| formula | space group | system | method | remark | highest phonon wavenumber at q = 0 (without LO–TO splitting) [cm^-1] |
|---|---|---|---|---|---|
| Ba2LaNbO6 (barium lanthanum niobium oxide) | C2/m, monoclinic | +2% strain applied along the [100] axis | LC-ωPBE | without LO-TO splitting | 803 |
| GaAl2P3 (gallium aluminum phosphide) | C2221, orthorhombic | - | DFT-PBEsol | without LO-TO splitting | 445 |
| TlAgCd2F4Cl2 | I4mm, tetragonal | P = 1 GPa | PET-OMat-S (machine-learned potential) | doubtful: it relaxed to a cell whose proportions differ from the given one's by over 8%; without LO-TO splitting | 431 |
| Mg-Zr-Au-Zn compound MgZrAuZn | F-43m, cubic | lattice fixed to that of MgZrAuAg | DFT-HSE06 | without LO-TO splitting | 232 |